DFT results

1. AgMnFeO4 in P2/c: r2SCANh net spin moment 0.29 Bohr magnetons per atom
2. triclinic ReSi₁₈(NH)₉(NH₂)N₂₀ in P1: DFT-r2SCAN net spin moment 0.00 Bohr magnetons per atom
3. tetragonal NdCoAsO in P4/nmm: DFT-r2SCAN (remark: 4f moments left out; the magnetic order is undecided) net spin moment 0.14 Bohr magnetons per atom
4. GeBi in P-3m1: r2SCAN+rVV10 net spin moment 0.00 Bohr magnetons per atom
5. YCuNiS4 in Cm: r2SCAN+rVV10 net spin moment 0.00 Bohr magnetons per atom
6. tetragonal barium peroxide in I4/mmm: DFT-r2SCAN net spin moment 0.00 Bohr magnetons per atom
7. BaMo2O6 in P4/m: DFT-r2SCAN net spin moment 0.00 Bohr magnetons per atom
8. Nb4Tc2O15 in P-1: DFT-r2SCAN net spin moment 0.00 Bohr magnetons per atom
9. monoclinic Mg₂IrO₄ in P2/m: DFT-r2SCAN (remark: the magnetic order is undecided) net spin moment 0.03 Bohr magnetons per atom
10. CoAl2Se4 in Fd-3m: r2SCAN+rVV10 net spin moment 0.00 Bohr magnetons per atom
11. tetragonal BaZnSnSe₄ in I4̄: DFT-r2SCAN net spin moment 0.00 Bohr magnetons per atom
12. monoclinic germanium(IV) nitride in Cm: DFT-r2SCAN net spin moment 0.00 Bohr magnetons per atom
13. cubic Li₂CdGe in F4̄3m: r2SCAN+D4 net spin moment 0.00 Bohr magnetons per atom
14. monoclinic TiCu₃Au₂ in C2/m: DFT-r2SCAN net spin moment 0.00 Bohr magnetons per atom
15. tetragonal Ag₂Cu₂O₃ in I4₁/amd: r2SCAN+rVV10 net spin moment 0.00 Bohr magnetons per atom
16. triclinic Mn₃O₅ in P1̄: r2SCAN+U (remark: the magnetic order is undecided) net spin moment 1.38 Bohr magnetons per atom